PBEsol run on gamma-manganese dioxide (C2/m, monoclinic), (001)-oriented surface, 6.0 Å film (remark: not the ground state) finished: surface energy per unit area = 0.79 J/m^2
SCAN+rVV10 run on davemaoite (calcium metasilicate) (Pm-3m, cubic), tungsten-on-silicon substitution, 1 in 8 (remark: doubtful: differences from other cells or methods may come from unequal k-meshes, smearings or other settings) finished: largest local magnetic moment (spin contribution) = 1.451 μ_B
optB88-vdW run on BaPdZnAl (R3m, rhombohedral), neutral antisite zinc on the aluminum sublattice, 32-atom cell finished: D(E) averaged from about 0.4 eV below to about 0.4 eV above EF = 0.713 states/eV per atom
HISS run on YFePdSi2 (I-4m2), (100) surface, 7.9 Å film (remark: doubtful: it includes the strain energy of another functional's geometry) finished: surface energy per unit area = 1.12 J/m^2
PBEsol run on Na2LiTlCl6 (R3), neutral Na vacancy (site 2 of 2), 40-atom cell finished: total magnetic moment per cell = 0.992 μ_B, largest local magnetic moment (spin contribution) = 0.060 μ_B
r2SCAN run on Zr3InC (C2/m) finished: unit cell dimension a = 10.80 Å, b = 4.734 Å, lattice parameter c = 8.243 Å, density = 6.904 g/cm3, average nearest-neighbor distance = 2.397 Å, interaxial angle β in the conventional cell = 113.9 °
PBEsol run on HfIn₂ (Cmmm, orthorhombic) finished: D(E) averaged from about 0.2 eV below to about 0.2 eV above EF = 0.367 states/eV per atom, polycrystalline shear modulus in the Voigt-Reuss-Hill approximation = 46.77 GPa, VRH Young's modulus = 120.7 GPa, ν_VRH = 0.290, polycrystalline longitudinal sound velocity = 3.857 km s⁻¹, isotropic aggregate VS = 2.098 km s⁻¹
r²SCAN+rVV10 run on Ti6CoRu7Al2 (C2) finished: D(E) averaged from about 0.4 eV below to about 0.4 eV above EF = 0.265 states/eV per atom